DFT results

cubic BN, Cu atom occupying a B lattice site, charge -1, spin 1/2, about Cs symmetry, nucleus: Cu with 4 N at 1.81 to 1.82 Å, part of the defect and with the most spin; DD-PBE0 on HSE06 geometries (remark: not checked against measurements); ⁶³Cu quadrupole coupling constant C_Q: 72.6 MHz
alpha-quartz silicon(IV) oxide [P3_221], Ge_Si-Cu_i complex, charge +2, spin 1/2, about C1 symmetry, nucleus: Cu with 4 O at 1.88 to 2.24 Å, part of the defect and with the most spin; DD-PBE0 on HSE06 geometries (remark: not checked against measurements); ⁶³Cu quadrupole coupling constant C_Q: -91.3 MHz